Calculated properties

MACE-MPA-0 (machine-learned potential) gives Mo₂WNb₂ (space group No. 42) a compression modulus of 273 GPa.
PBEsol predicts that Cu on the Zn site in Zn₂CdO₃ (space group No. 44) (1 out of 10) has a net spin magnetization integrated over the cell of 1.074 Bohr magnetons and a highest spin moment of any atom of 0.568 Bohr magnetons.
LDA gives Co₄Ru₃ (space group No. 12) a cell parameter a of 8.279 Å, a b-axis length of 2.536 Å, a c-axis length of 7.511 Å, a ρ of 11.40 g/cm^3, a mean nearest-neighbour (NN) spacing of 2.447 Å and a cell angle beta (conventional cell) of 95.37 °.
Experimentally, GaAs (F-43m) has an ionisation energy of 5.5 eV (sum of gap and electron affinity). HSE06@PBE gives the (10-10) surface of wurtzite GaAs (space group P63mc) (14.1 Å film) a VBM depth below vacuum of 5.24 eV.
PBE predicts that an atomically thin sheet of ordered Sn₀.₇₅Ge₀.₂₅S has a calculated energy band gap of 1.56 eV.
PBEsol gives NbSiC₂ (space group No. 160) a mean density of states in a window of roughly ±0.4 eV centred on EF of 0.402 states/eV per atom.
r²SCAN gives rock-salt InSe a mean density of states in a window of roughly ±0.4 eV centred on EF of 0.419 states/eV per atom.
PBE+D3(BJ) gives MoAsF (space group No. 160) an elastic stiffness c33 of 50.90 GPa, an elastic stiffness c44 of 10.29 GPa and a Hill-averaged Poisson ratio of 0.266.
SevenNet-l3i5 (machine-learned potential) predicts that Mo on the Ta site in C15 TaBe₂ (1 out of 8) has a substitution energy E_sub of -0.70 eV.
r²SCAN gives a (101)-oriented tetragonal InTlTe₂ surface (d_slab = 10.9 Å) an E_surf of 0.36 J/m^2.
PBEsol predicts that a neutral Th self-interstitial in AlB2-type Al₂Th (supercell of 36 atoms) has a mean density of states in a window of roughly ±0.4 eV centred on EF of 0.618 states/eV per atom.
PBEsol gives ordered KAl₀.₅In₀.₅Te₂ (space group No. 121) an average volume per atom of 32.3 Å³/atom.
HSE06+D3(BJ) predicts that the (100) surface of In3AsSb2 (space group I-4m2) (6.8 Å film) has a conduction band minimum below the vacuum level of 4.23 eV.
PW91 gives the (110) surface of RuCoAl2 (space group P4/mmm) (4.1 Å film) (remark: doubtful: it includes the strain energy of another functional's geometry) an E_surf of 2.24 J/m^2.
PBE gives a (110)-oriented zinc-blende InSb surface (space group No. 216) (d_slab = 14.1 Å) a mean nearest-neighbour (NN) spacing of 2.859 Å, a height difference between the highest and lowest nuclei in the film of 12.33 Å and a minimum distance between any two atoms of 2.844 Å.
LDA predicts that a sheet of NbSe2 (space group P63/mmc) (1 layer) has a work function φ of 5.19 eV.
PBEsol gives Sn₂VS₂Se₄ (space group No. 12) a mean density of states in a window of roughly ±0.2 eV centred on EF of 0.585 states/eV per atom, a spin polarization ratio near the Fermi energy of 59.51 % and a highest spin moment of any atom of 1.291 Bohr magnetons.
PBE predicts that a (100)-oriented rutile VO₂ surface (space group No. 136) (d_slab = 11.4 Å) (remark: doubtful: it includes the strain energy of another functional's geometry) has an E_surf of 0.58 J/m^2.
r2SCAN+D3(BJ) predicts that the (001) surface of diamond-cubic Ge (space group Fd-3m) (12.8 Å film, hydrogen-capped) has a calculated direct band gap of 1.269 eV.
PBEsol gives a (100)-oriented FeB-type TiSi surface (space group No. 62) (d_slab = 9.7 Å) a mean nearest-neighbour (NN) spacing of 2.441 Å, a height difference between the highest and lowest nuclei in the film of 8.069 Å and a minimum distance between any two atoms of 2.367 Å.
vdW-DF-cx predicts that W₂HfGeO₈ (space group No. 71) has a formation enthalpy of -2.36 eV per atom.
PBEsol predicts that AlBP₂ (space group No. 115) has a cell parameter a of 3.470 Å and a c-axis length of 5.218 Å.
PBE predicts that a thin film exposing the (111) face of Bi₂Au (around 8 Å in thickness) has a work function φ of 4.01 eV.
PBE predicts that a (11-20)-oriented Al₂GaP₃ surface (space group No. 156) (d_slab = 5.8 Å) has a VBM depth below vacuum of 5.58 eV.
PBE gives a (110)-oriented CuAl surface (space group No. 123) (d_slab = 11.8 Å) a work function φ of 4.45 eV.
PET-MAD-S 1.6 (machine-learned potential) gives CsLaCdN2 (space group Cmc21) a formation enthalpy of -0.43 eV per atom.
LDA gives Pb on the Ga site (site 1 of 2) in ordered In₀.₅Ga₀.₅Sb (space group No. 160) (x_Pb = 12.5%) a mean density of states in a window of roughly ±0.4 eV centred on EF of 0.107 states/eV per atom.
LDA gives Li₃PSe₃S (space group No. 8) a compression modulus of 34 GPa.
Experimentally, the (111) surface of Ta (Im-3m) has a work function of 4 eV (bcc, single crystal, (111) face, thermionic emission). PBE predicts that a (111)-oriented bcc Ta surface (d_slab = 6.6 Å) has a work function φ of 3.79 eV.
HSE06 gives ordered PbZr₀.₅Ti₀.₅O₃ (space group No. 6) a calculated largest eigenvalue gap in the neighborhood of the Fermi level of 3.620 eV and a calculated energy gap between occupied and unoccupied states of 3.620 eV.
PBEsol predicts that GaInAlAs₃ (space group No. 9) has an effective mass of electrons of 0.04 m₀.
revPBE+D3(BJ) gives Zn on the Al site in ordered AlAs₀.₇₅P₀.₂₅ (space group No. 215) (1 out of 16) a calculated largest eigenvalue gap in the neighborhood of the Fermi level of 1.356 eV and a calculated energy gap between occupied and unoccupied states of 0.000 eV.